DFT results

With SCAN+rVV10, we obtain for BaSr2FeO5 (space group Immm) (spins ferromagnetic) (remark: doubtful: the k-mesh, or the interpolation on it, may be too coarse) a net moment of 0.3 μB per atom.

With HISS, we obtain for Sr2FeNbO6 (space group C2/m) (remark: not the ground state) a net moment of 0.5 μB per atom.